Re at the Σ3 (111)[1-10] symmetric tilt grain boundary in fcc Cu, most stable site, one solute atom per 0.66 nm²
functional: r2SCAN
nearest Cu neighbour distance from the Re solute: 2.55 angstrom
atoms-in-molecules (AIM) charge of the Re solute atom: 0.02 e
Re solute Voronoi volume: 11.8 Å^3